DFT results

r²SCAN+rVV10 with HSE06 band edges predicts that O vacancy in C8H12Br2O4 in P21/c (site 4e at 0.12 0.07 0.11) (remark: Its formation energy is below zero at every Fermi level, so either the crystal takes up this defect in bulk, or a competing phase that would limit it isn't listed) has a zero phonon line (hole capture at charge -1) of 4.62 eV, a relaxation energy (hole capture at charge -1) of 1.60 eV, a mean phonon energy (hole capture at charge -1) of 55 meV, a lower bound on the Huang Rhys factor (hole capture at charge -1) of 29.2, a classical barrier to nonradiative capture (hole capture at charge -1) of 1.43 eV and an emission peak if radiative (hole capture at charge -1) of 3.03 eV.
r2SCAN meta-GGA predicts that the (102) surface of Cu2InAlS4 in I-42m (ending in S over Cu2InAlS2) has an outer atoms move out from slab middle (S) of -0.01 Å.
r2SCAN meta-GGA gives the (110) C15 YIr₂ surface in Fd3̄m (top layer Ir, then YIr) a work function of 4.4 eV.
r²SCAN with HSE06 band edges gives a Cl-on-O substitution (Cl_O) in CoBO₃ in R3̄c (Δμ from equilibrium with the host's decomposition products) a formation energy with Fermi level at valence band top (charge +1) of 3.00 eV and a formation energy with Fermi level at valence band top (charge 0) of 5.22 eV.